tetragonal thorium digermanide in I41/amd, No. 141, -1.5% biaxial strain in the (001) plane
functional: DFT-PBEsol
DOS near EF (about ±0.2 eV): 0.503 states/eV per atom
strain-induced change in total energy: 3.983 meV atom⁻¹
mean biaxial stress (tension positive): -2.143 GPa

HfV in P-6m2
functional: LDA (VWN)
DOS near EF (about ±0.2 eV): 1.541 states/eV per atom
mean magnitude of the group velocity on the Fermi surface: 2.273 10⁵ m/s
degree of spin polarisation around EF: 34.95 %
maximum local spin moment: 0.870 μ_B